{"compound": "NiPd2Te4(010)", "space_group": "C2/m", "system": "slab: large", "method": "RPBE", "H adsorption energy (RPBE) [eV]": 0.20, "RPBE-calculated adsorption energy E_ads for CO [eV]": -0.73, "relative adsorption energy Ead(H) − Ead(CO) at the RPBE level [eV]": 0.92}
{"compound": "ScHf6Zr3N12(310)", "space_group": "P2/m", "system": "slab: large", "method": "RPBE", "H adsorption energy (RPBE) [eV]": -0.19, "S adsorption energy (RPBE) [eV]": -1.19, "difference in energy of adsorption (H minus S) at the GGA-RPBE level [eV]": 1.00}
{"compound": "La2Au3Sn5", "space_group": "Cmc2_1", "method": "RPBE", "H adsorption energy (RPBE) [eV]": -0.15, "RPBE-calculated adsorption energy E_ads for CO [eV]": -0.71, "relative adsorption energy Ead(H) − Ead(CO) at the RPBE level [eV]": 0.57}
{"compound": "YCu4P2(211)", "space_group": "P4_2/mnm", "method": "RPBE", "H adsorption energy (RPBE) [eV]": -0.40, "RPBE-calculated adsorption energy E_ads for CH3 [eV]": 0.62, "relative adsorption energy Ead(H) − Ead(CH3) at the RPBE level [eV]": -1.03}
{"compound": "LiMgNiZn3(10-10)", "space_group": "P6_3mc", "method": "RPBE", "H adsorption energy (RPBE) [eV]": -0.13}
{"compound": "RbAcSiO4(210)", "space_group": "Pnma", "method": "RPBE", "remark": "relaxed again to a c axis 10% longer than its try's", "H adsorption energy (RPBE) [eV]": 1.19}
{"compound": "MgPdAu6(001)", "space_group": "I4/mmm", "method": "RPBE", "H adsorption energy (RPBE) [eV]": 0.20, "RPBE-calculated adsorption energy E_ads for CO [eV]": -0.20, "relative adsorption energy Ead(H) − Ead(CO) at the RPBE level [eV]": 0.40}
{"compound": "Rh6RuTe8(10-10)", "space_group": "P-3m1", "method": "RPBE", "H adsorption energy (RPBE) [eV]": -0.12}
{"compound": "Ta7WSi16(11-21)", "space_group": "P3_121", "method": "RPBE", "H adsorption energy (RPBE) [eV]": -0.24, "N adsorption energy (RPBE) [eV]": -1.14, "difference in energy of adsorption (H minus N) at the GGA-RPBE level [eV]": 0.91}
{"compound": "Ta8Nb8PbSe7(001)", "space_group": "P4mm", "system": "slab: large", "method": "RPBE", "remark": "relaxed again to a c axis 27% longer than its try's", "H adsorption energy (RPBE) [eV]": 0.36, "N adsorption energy (RPBE) [eV]": -0.58, "difference in energy of adsorption (H minus N) at the GGA-RPBE level [eV]": 0.94}
{"compound": "BaRu2Si2", "space_group": "Fddd", "system": "(111) surface, slab: large", "method": "RPBE", "H adsorption energy (RPBE) [eV]": -0.78, "N adsorption energy (RPBE) [eV]": -0.16, "difference in energy of adsorption (H minus N) at the GGA-RPBE level [eV]": -0.62}
{"compound": "Ni8H7(111)", "space_group": "Fm-3m", "method": "RPBE", "H adsorption energy (RPBE) [eV]": -0.49}